Simulation summary

InGaZnO4 in a low-density amorphous state at 5.53 g/cm³, 14 non-hydroxyl O atoms (those within 4 Å of the defect) at interstitial H (charge -1; as a hydroxyl; nearest metals In at 2.6 Å, Ga at 2.6 Å, Ga at 3.1 Å, In at 3.3 Å and Ga at 3.4 Å) by DFT-r2SCAN (remark: not checked against measurements; a learned potential made the glass; metals trap two of the electrons, and in HSE06 such forms are almost never as stable as charge +1; without the cell's charged background, about 0.2 eV higher per unit of positive charge) -> initial-state ⟨EB(defect) − EB(no defect)⟩ for the O 1s level of the same atoms -0.02 eV
decomposition of SiClCH3* into CH3* + SiCl* on the Si-terminated (021) facet of TiSi2 in the C49 structure (cell axes a < c < b) by harmonic transition-state theory on optB88-vdW//rev-vdW-DF2 (remark: the same calculation in rev-vdW-DF2 missed its lab check on barriers) -> 200 °C forward rate constant, log10(k/s⁻¹) -0.4, 300 °C forward rate constant, log10(k/s⁻¹) 1.8, 400 °C forward rate constant, log10(k/s⁻¹) 3.4, base-10 logarithm of the per-site reverse rate constant in s⁻¹ at 300 °C and unit coverages -1.0